* orthorhombic IO₃Rb (100) (Pmn2₁), slab thickness = 12.6 Å: HSE electron affinity 2.07 eV